DFT results

DFT (PBEsol) predicts that IrOsTi3 (I4mm) has an enthalpy of formation of -0.69 eV per atom. DFT (r2SCAN) gives a (01-11)-oriented surface of barium digermanide (P-3m1) a work function φ of 3.36 eV. r²SCAN+U predicts that AlFe2O6V (R3) has a D_calc of 4.88 g/cm³ and a signed distance to the hull of all other phases (positive above) of 25 meV per atom. DFT (r2SCAN) gives BeZnP2 (Pca21) a V/N of 16.2 A^3/atom. r²SCAN with independent particles and HSE06's gap, at 589 nm gives potassium metastannate (Pnma) (gap: HSE06, wavelength: 589, thickness: 500) a refractive index at 589 nm (for photon energies below the direct gap) of 1.74 and a refractive-index anisotropy Δn at 589 nm (when below the direct energy gap) of 0.039. DFT (r2SCAN) gives GePdSn (P2_1/m) a D_calc of 8.03 g/cm³, a signed distance to the hull of all other phases (positive above) of 98 meV per atom, an E_coh per atom of 3.98 eV per atom and a DOS(EF) of 0.37 per eV per atom. DFT (r2SCAN) gives GeInNi (I4_1/acd) a V/N of 16.6 A^3/atom. r²SCAN+rVV10 gives CuLa4OP4 (Cm) a V/N of 23.2 A^3/atom. DFT (r2SCAN) predicts that CoPtSi (Pnma) has a V/N of 12.5 A^3/atom. DFT (r2SCAN) gives IrRh2V (P4/mmm) a modulus of rigidity of 191 GPa and an E of 473 GPa. r²SCAN+rVV10 gives Br6Co2Sn (I4mm) a largest atom-resolved magnetic moment of 2.47 μB, a net magnetization of 0.00 T and an energy gain of the FM state over the most stable alternative spin configuration of -142 meV per magnetic atom. DFT (r2SCAN) gives dhcp FeH (P63/mmc) a V/N of 6.8 A^3/atom.